CH3NHCH2CH2N(CH3)CH3* → CH3N(CH3)CH2CH2NCH3* + H* on Ni/Si-terminated NiSi(111) by RPBE//rev-vdW-DF2 => forward activation barrier from the adsorbed reactant 0.61 eV, E_a,app (from the gas-phase reactant) 0.47 eV
an O vacancy with added 2 H near the interface of amorphous HfO2 on amorphous InGaZn4O7, 2.7 Å into the amorphous InGaZn4O7 from interface 1 by HSE06 (remark: one site in one model; the passivant doesn't stay bonded at the defect) => net spin moment of the cell at charge +4 0.00 μB
gas-phase TeH homolysis to Te and H by r2SCAN-D4//ωB97X-D3(BJ) (remark: not checked against measurements) => bond dissociation energy at 0 K 2.75 eV
unimolecular decomposition FeCl2(CO)3⁻ → Cl + FeCl(CO)3⁻ in vacuum by ωB97M-V//ωB97X-D3(BJ) (remark: not checked against measurements; far from the other functionals) => 0 K dissociation energy 3.05 eV
C2* on Si-terminated HfSi(210) (cell axes b < c < a) by rev-vdW-DF2 (remark: this method missed its lab check) => ΔE_form (ref. CH4(g) and H2(g)) 3.30 eV
0.25 ML O(hcp)/Ru(0001)-(2×2), surface Ru atom (bonded to 9 Ru, and to O of the adsorbate; 1.2 Å below the adsorbate-free surface's top heavy atom; one of 2 alike) beside intact adsorbed Hf(OMe)4, coverage 0.99 per nm² by r2SCAN+rVV10 => min. Ru-Ru bond distance 2.60 Å, longest Ru–Ru bond length 2.75 Å, length of the Ru-O bond to the adsorbed species 2.16 Å
4-layer stack of WSi2N4 in AbBcBbA BcCaCcB AbBcBbA BcCaCcB stacking, sites lettered from the bottom, anions in capitals by rev-vdW-DF2 (remark: not checked against measurements) => fixed lattice constant (a = a_monolayer) 2.909 Å, binding energy per pair of adjacent layers 23.63 meV/Å^2, electrostatic potential step Δφ across the slab (vacuum above minus below) 140.0 mV, out-of-plane 2D polarisation (positive upwards) 1.240 pC/m
the gas-phase ion-pair formation e⁻ + HCN → CH⁻ + N⁺ + e⁻, parent molecule: hydrogen cyanide by B2GP-PLYP-D3(BJ)//ωB97X-D3(BJ) (remark: not checked against measurements) => 0 K thermochemical threshold energy 22.92 eV
aqueous equilibrium [Hf(H2O)8]⁴⁺ + Cl⁻ ⇌ [HfCl(H2O)7]³⁺ + H2O by ωB97M-V/SMD//B3LYP-D4 with 12 explicit outer waters (remark: this method missed its lab check; the method's mean absolute error on like measurements is 1.8 log units) => log₁₀ K_bind (25 °C) -6.3, standard Gibbs energy of reaction (Δ_rG°) at 25 °C 36.2 kJ mol⁻¹
tetragonal lead(II) titanate, Ti-site Ta (TaTi) by DD-RSH-CAM (remark: a further charge may be stable; this method missed its lab check) => most positive stable charge state 1 e, minimum stable charge q_min 0.00 e
polar orthorhombic (Pca21) HfO2 with La on 12.5% of the cation sites and W on 6.25% of the cation sites, stress-free, one quasi-random Hf26La4W2O64 cell by PBEsol (remark: not checked against measurements) => unit-cell dimension a 5.312 Å, b lattice parameter 5.099 Å, c lattice parameter 5.120 Å
vacuum-separated HfO2 (001) slab containing 6 cation planes and constructed from the non-centrosymmetric orthorhombic structure (space group Pca2_1), polar axis c, at -3% biaxial strain, bare, faces named by its polarization as cut by LDA on r2SCAN+rVV10 geometries (remark: not checked against measurements; the film left that phase as it relaxed, and what it became depends on the search) => surface excess energy per unit area, averaged over both sides and referenced to the equally strained crystal 1.925 J m-2, formation energy from unstrained monoclinic (P21/c) bulk 594.1 meV per cation, E_vac(P+ face) − E_vac(P− face) -0.01 eV
phosphosilicate glass (PSG) with P:Si = 1:8 (Si32P4O74 model), reaction Si-O + HCl → Si-Cl + H-O of one molecule with one Si-O bond, mean over 3 typical bonds by r2SCAN on r2SCAN+rVV10 geometries (remark: barely checked against measurements; the glass is a bond-switching model; probably about 0.2 eV too low, to judge by coupled cluster on molecules; at some sites a higher saddle may lie on the way) => E(TS) − E(free molecule) − E(empty glass) 2.03 eV, barrier to reaction from the molecule's energetically most favourable state beside the bond 1.98 eV
amorphous In-Zn oxide (In:Zn = 1:5), O atom (bonded to 2 In and 2 Zn; 2.43 Å from the defect) at an O vacancy (charge +2; the missing O was bonded to 3 In; nearest metals In at 2.1 Å, In at 2.3 Å, In at 2.9 Å, Zn at 2.9 Å and Zn at 3.1 Å) by r2SCAN (remark: such values missed their lab check; a learned potential made the glass; includes a lasting rearrangement of the glass) => ¹⁷O C_Q 4.25 MHz, quadrupolar asymmetry parameter η_Q 0.61
β-trisilicon tetranitride, H–Al defect pair (H(i)–Al(Si)), charge -1, spin 1/2, about Cs symmetry, nucleus: Si with 4 N at 1.73 to 1.74 Å, 2.74 Å from the atom with the most spin by PBEsol on HSE06 geometries (remark: this charge is never the stable one) => Voronoi atomic spin population ρ 0.000 electrons
hydrogen-passivated Si(100)-2×1 surface with a single H on every dimer atom, surface Si atom (bonded to H and 2 Si, and to Ga of the adsorbate; 0.2 Å above the adsorbate-free surface's top heavy atom) beside reacted GaMe3 (split into C2H6Ga (on Si) and CH3 (on Si)), coverage 0.85 per nm² by r2SCAN+rVV10 (remark: other products may be lower) => length of the Si–H bond 1.51 Å, d(Si–Si) 2.36 Å, length of the Si-Ga bond to the adsorbed species 2.41 Å